Computed values

r2SCAN meta-GGA predicts that SrFeNiP2 (I-4m2, no. 119) has a PDOS(E_F) of strontium 4d orbitals per eV per atom of Sr of 0.21, a PDOS(E_F) of iron 3d orbitals per eV per atom of Fe of 0.49, a PDOS(E_F) of nickel 3d orbitals per eV per atom of Ni of 0.46 and a PDOS(E_F) of phosphorus 3p orbitals per eV per atom of P of 0.29.